Computed values

| compound | symmetry | system | method | computed Eg [eV] | experimental value |
|---|---|---|---|---|---|
| CuGaPCl | R3m | (11-20) surface, 7.7 Å thin film | revPBE+D3(BJ) | 1.81 | - |
| Ga4Al4N4As3P | R3m | - | AM05 | 0.00 | - |
| CuPt-ordered In0.5Ga0.5Sb | - | (11-20) surface, 8.9 Å thin film | PBE | 0.67 | bulk In0.5Ga0.5Sb (alloy, F-43m): band gap 0.43 eV |
| Ag3SnP7 | P2_1/m | (010) surface, 16.5 Å thin film | HSE06@PBE | 0.61 | - |